{"compound": "TaC", "space_group": "Fm-3m", "system": "Ir migration by the interstitial mechanism", "method": "r2SCAN meta-GGA", "Q_Bader(Ir), lowest-energy state [e]": -1.26, "magnetic moment of the iridium atom in the minimum-energy configuration [μB]": 0, "relaxation volume Ω_rel of the lowest-energy state [Å³]": 23.9, "shortest Ir-C distance in the lowest-energy state [Å]": 2.00, "shortest Ir-Ta distance in the lowest-energy state [Å]": 2.43}
{"compound": "amorphous Y₂O₃ with one added Ir atom", "system": "net charge +1, mean of the cells", "method": "r2SCAN meta-GGA", "remark": "a learned potential made the glass", "Ir Bader charge, transition-state configuration of migration [e]": 0.34, "net spin moment at the migration saddle point [μB]": 0.0, "Ir nearest-neighbor distance at the top of the migration barrier [Å]": 2.07, "transition-state strain energy of the glass matrix for migration [eV]": 3.17}
{"compound": "ZrSi₂", "space_group": "#63", "system": "interstitial Ir (Irᵢ) diffusion, lattice parameters ordered b > a > c", "method": "r2SCAN meta-GGA", "Q_B(Ir, TS) from Bader charge analysis [e]": -2.04, "Ir magnetic moment at the saddle point [μB]": 0, "saddle-point relaxation volume [Å³]": 17.8, "d_min(Ir-Si) at the TS [Å]": 2.28, "d_min(Ir-Zr) at the TS [Å]": 2.79}
{"compound": "Ir(111)-(2×2) with 0.25 ML of O in fcc sites", "system": "surface Ir atom (bonded to 9 Ir, and to Cl of the adsorbate; 1.2 Å below the adsorbate-free surface's top heavy atom) beside intact adsorbed GaCl3, at a coverage of 0.98/nm²", "method": "r²SCAN on r²SCAN+rVV10 geometries", "remark": "at best metastable, as a reacted form is lower", "net Bader charge of the iridium atom in the ground state [e]": 0.07, "q_Bader(Ir) with the core hole (hole charge included) [e]": -0.09}